Calculated properties

Crystal  Space group  Case  Theory  Electron affinity (EA) [eV]
TiVO4(001) slab  #12  12.3 Å slab  HSE06  5.4
ordered In0.25Al0.75P0.5As0.5(11-20) slab  #160  4.0 Å slab  r2SCAN  3.6